| Crystal | Case | Functional | Remark | q(EF = E_VBM), a-InGa₃Zn₂O₈ [e] | q(EF = E_CBM), a-InGa₃Zn₂O₈ [e] |
|---|---|---|---|---|---|
| O vacancy near the amorphous HfO₂/amorphous InGa₃Zn₂O₈ interface | 2.6 Å deep in the a-InGa₃Zn₂O₈ layer measured from interface 2, bonded to 1 Ga, 1 In and 1 Zn | TASK | one site in one model; shallow levels aren't counted; a lower structure may be missing | 2 | 0.00 |
| O vacancy with added N near the amorphous Al₂O₃/amorphous InGa₃Zn₂O₈ interface | 1.2 Å into the a-Al₂O₃ from interface 1 | HSE06 | one site in one model; shallow levels aren't counted; includes a wider rearrangement of the stack; a charge that is stable in HSE06 wasn't tried in r2SCAN | 3 | -1 |